Compound; System; Functional; Remark; Total IR intensity of their stretching modes after the reaction step (electric field normal to the surface) [km/mol]
(2×1)-reconstructed Si(100) surface with each dimer atom capped by a single H; cell's unreacted Si-H bonds (6, held in place) around the step Si-H* + HfBr4 → Si-HfBr3* + HBr, 1.2 nm² surface cell; PBEsol Born charges; "not checked against measurements; the product may have lower forms; rough, from few k-points"; 42